Computed values

Compound  Symmetry  Method  Result
VFe₂Rh  P4/mmm, No. 123  r2SCAN meta-GGA  μ0M 0.85 T; electron spin polarisation at εF -84 %
BiXeF9  P-1  r2SCAN+rVV10  calculated electronic band gap 2.67 eV
MgHfO₃  R3c, No. 161  r2SCAN meta-GGA  modulus of rigidity 98.1 GPa; Young's modulus E 247 GPa; ν 0.26; density 7.33 g/cm3; inverse volume compressibility 171 GPa; universal anisotropic index 0.04
ScAuZn₁₁  C2/m, No. 12  r2SCAN meta-GGA  mean atoms-in-molecules (AIM) basin volume for Sc 12.9 Å^3; mean atoms-in-molecules (AIM) basin volume for Au 21.3 Å^3; mean atoms-in-molecules (AIM) basin volume for Zn 14.8 Å^3
Pd₈PtAu₃  P1̄, No. 2  r2SCAN meta-GGA  magnetic moment 0.19 Bohr magnetons per atom
Fr₄Cu₃F₁₀  C2/m, No. 12  r2SCAN meta-GGA  magnetic moment 0.18 Bohr magnetons per atom
CaY₃Si₈  P4̄m2, No. 115  r2SCAN meta-GGA  ⟨q_Bader⟩(Ca) 1.35 e; ⟨q_Bader⟩(Y) 1.64 e; ⟨q_Bader⟩(Si) -0.78 e
YHfPd₆  P4/mmm, No. 123  r2SCAN meta-GGA  zz component of the Y electric-field-gradient tensor in its principal axis system 0.65 ×10²¹ V/m²; ηQ(Y) 0.00; zz component of the Hf electric-field-gradient tensor in its principal axis system -1.91 ×10²¹ V/m²; ηQ(Hf) 0.00; Hf NQCC (absolute value) 156 MHz; position of the highest-frequency peak in the hafnium NQR spectrum 33.4 MHz
ZnNbF₆  P1̄, No. 2  HSE06 hybrid DFT  calculated smallest direct band-gap energy Eg,dir 2.23 eV
SnTe₂  I4̄2d, No. 122  r2SCAN+rVV10  modulus of rigidity 10.8 GPa; Young's modulus E 26.9 GPa; ν 0.24; density 5.51 g/cm3; inverse volume compressibility 16.4 GPa; universal anisotropic index 1.9
Sr₈In₂Sn  Immm, No. 71  r2SCAN meta-GGA  mean atoms-in-molecules (AIM) basin volume for Sr 27.3 Å^3; mean atoms-in-molecules (AIM) basin volume for In 71.8 Å^3; mean atoms-in-molecules (AIM) basin volume for Sn 71.5 Å^3
CoAu₂(CN)₈·8H₂O  P1̄, No. 2  r2SCAN+rVV10  mean atoms-in-molecules (AIM) basin volume for Co 8.9 Å^3; mean atoms-in-molecules (AIM) basin volume for Au 19.9 Å^3; mean atoms-in-molecules (AIM) basin volume for C 11.6 Å^3; mean atoms-in-molecules (AIM) basin volume for O 18.3 Å^3; mean atoms-in-molecules (AIM) basin volume for N 21.6 Å^3; mean atoms-in-molecules (AIM) basin volume for H 1.8 Å^3